{"formula": "SrCoO6I", "sg": "P312", "xc": "PBEsol+U", "min. optical phonon freq. at Γ (imag. as negative) [cm^-1]": 125.6}
{"formula": "Hf2 S3 Se3 Ti1", "sg": "#146", "xc": "MS-B86bl", "remark": "doubtful: it includes the strain energy of another functional's geometry", "formation enthalpy [eV/atom]": -1.33}
{"formula": "Al3AsSb2", "sg": "Imm2", "xc": "r2SCAN", "formation enthalpy [eV/atom]": -0.37}
{"formula": "As2 Bi1 Ga4 P1", "sg": "#82", "case": "-0.8% biaxial strain parallel to (110)", "xc": "r2SCAN", "remark": "without LO-TO splitting", "highest Γ-point phonon frequency [cm^-1]": 337}
{"formula": "Ag1 F6 Te1", "sg": "#225", "case": "+0.8% biaxial strain parallel to (111)", "xc": "vdW-DF-cx", "calculated band gap [eV]": 0.00}
{"formula": "C2ZnN2S2", "sg": "P21/c", "xc": "rVV10", "calculated band gap [eV]": 2.67}
{"formula": "intermetallic LaIrZn", "sg": "#187", "xc": "rev-vdW-DF2", "min. optical phonon freq. at Γ (imag. as negative) [cm^-1]": 58.90}
{"formula": "C1 Hf1 N1 Ta1", "sg": "#160", "xc": "HISS", "calculated band gap [eV]": 0.00}